Simulation summary

crystal  symmetry  system  method  remark  result
Ba2Zn (110) surface  I4/mmm  5.7 Å thick  r2SCAN+SOC  -  work function 2.39 eV
NaCrSe2  R3m  (11-20) surface, 5.6 Å film  HSE03  -  magnetic moment 0.75 μB/atom
AgCNS  P21/m  -  r2SCAN+D3(BJ)  -  electron effective mass 0.60 m_e
HfMnO4  P2/c  -  GGA-PBEsol  not the ground state  largest spin moment on one atom 2.442 μB